First-principles data

Compound	Symmetry	System	Method	Result
Cu₂Rb₆O₅	Cm, monoclinic	-	DFT-r2SCAN	energy above the ground-state hull 35 meV atom⁻¹; atomisation energy per atom 3.15 eV atom⁻¹; ρ 4.22 g/cm3
SnLaSb₂	C222₁, orthorhombic	-	r2SCAN+rVV10	mean La Bader volume 23.3 Å^3; mean Sn Bader volume 28.1 Å^3; mean Sb Bader volume 33.8 Å^3
VTi₂Sb	Ama2, orthorhombic	-	DFT-r2SCAN	per-atom electron population of the occupied Sb(5p) states 3.8; E_F-referenced center of mass of the occupied Sb 5p partial DOS -4.23 eV
Ga₆InCa₂	P3̄m1, trigonal	-	DFT-r2SCAN	position of the reflectivity dip 460 nm; R_min at the reflectivity dip 64 %
Sn₃PdRh₂Sc₃	P6̄2m, hexagonal	-	DFT-r2SCAN	bulk elastic modulus 123 GPa
Sb₂O₂S	P2₁/m, monoclinic	-	r2SCAN+rVV10	hole effective mass along the b axis 2.3 m₀; hole band mass in a direction inclined at 9° to [001] 3.8 m₀; m_h at 9° to the (100) plane normal 8.6 m₀
EuSn5I12	C2/m	-	r2SCAN+rVV10	magnetic moment per atom 0.4 μB per atom
PdAcSi₃	I4mm, tetragonal	-	DFT-r2SCAN	unscreened intraband plasma energy 5.00 eV; minimum Drude plasma frequency over polarization directions 2.72 eV; lowest plasmon energy 15.14 eV; solar-weighted absorptance of an optically thick sample 43 %; T_lum (film thickness 10 nm) 19 %; energy width ΔE of the hyperbolic window 0.00 eV
ZnYKSe₃	Cmcm, orthorhombic	-	r2SCAN+rVV10	formation energy from the elements -1.6 eV atom⁻¹
Zn₃Ag	P6₃/mmc, hexagonal	-	DFT-r2SCAN	imaginary part of the interband dielectric function at 3 eV 16; imaginary part of the interband dielectric function at 5 eV 2.1
IrRuFe₁₄	Cmmm, orthorhombic	-	DFT-r2SCAN	size of the spin moment per ruthenium atom with spin-orbit interaction included 0.74 μ_B; size of the spin moment per iridium atom with spin-orbit interaction included 0.61 μ_B; total spin moment (SOC included) 39.11 μB per formula unit
Sc3IrPd2Al3	P-62m	193Ir Mössbauer spectrum	DFT-r2SCAN	δ(Ir) relative to metallic Ir 1.54 mm/s